Calculated properties

Compound  Space group  System  Theory  Remark  Result
Mg2 O3 Zn1  P4/nmm, #129  uniaxial strain ∥ [100]: +3%  vdW-DF2  -  volume per atom 10.3 A^3/atom
C40 VSi2  P6222  +2.4% uniaxial strain along [11-20], other dimensions held  OFR2  -  density of states within about 0.2 eV of the Fermi energy 0.555 states/eV per atom; strain-induced change in total energy 7.803 meV atom⁻¹; tension-positive uniaxial stress 8.536 GPa
Al2 Ga1 La1 N4  Pmm2, #25  -  PET-MAD-S 1.6 (machine-learned potential)  -  Hill-averaged shear modulus G_H 63.82 GPa; E_Hill 169.0 GPa; Hill-averaged Poisson ratio 0.324; longitudinal wave speed c_L in a polycrystal 6.885 km s⁻¹; transverse elastic wave velocity in the polycrystal 3.514 km s⁻¹; Debye characteristic temperature from elastic data 501.1 K
As1 Hf2 Ti2  P3̄m1, #164  -  HSEsol  -  lowest Γ-point phonon frequency excluding acoustic modes (imaginary reported as negative) 82.17 cm-1
Bi1 Nb2 O8 Sb1  Cm, #8  -  DFT-PBEsol  -  volume per atom 13.8 A^3/atom
fluorite-type nickel disilicide  -  [110], [001] shear strain component = +2.25%  HISS  -  density of states within about 0.2 eV of the Fermi energy 0.221 states/eV per atom; average band velocity magnitude at E_F 7.648 10⁵ m/s; strain-induced change in total energy 0.852 meV atom⁻¹; σ_shear 1.635 GPa
Ge5 Sn1  Imm2, #44  +1.5% biaxial strain parallel to (010)  DFT-PBEsol  -  volume per atom 25.2 A^3/atom
Ge1 Hf1 O8 Zr2  Cmm2, #35  -  LC-ωPBE  -  calculated minimum direct band gap 9.679 eV
Na2 Ni1 O2  R3̄m, #166  at the lattice parameters of Ag₂NiO₂  HISS  doubtful: it relaxed to a cell whose proportions differ from the given one's by over 8%  total magnetic moment per atom 0.39 Bohr magnetons per atom
Rb3CrO3F3  R3  -  DFT-PBEsol  -  B_0 33 GPa
Cu1 Pt1 Sn8  C222, #21  -  DFT-PBEsol  -  heat of formation -0.18 eV atom⁻¹
MgGeAs₂ (magnesium germanium arsenide)  Pna2₁, #33  -  DFT-PBEsol  -  transverse elastic wave velocity in the polycrystal 2.416 km s⁻¹; Debye characteristic temperature from elastic data 276.4 K